When CsK3Cd2Sn2 in Pm is calculated with DFT-r2SCAN, the effective mass of electrons is 0.57 m0.
We ran r2SCAN+rVV10 on C₁₂H₁₄N₂O₂S₂ in P-1, no. 2 and found that its effective mass of electrons is 13.00 m0.
We ran r2SCAN+rVV10 on CsRb2MgCl5 in Immm and found that its effective mass of electrons is 0.47 m0.
We ran DFT-r2SCAN on KUSbO6 in Ima2 and found that its effective mass of electrons is 38.00 m0.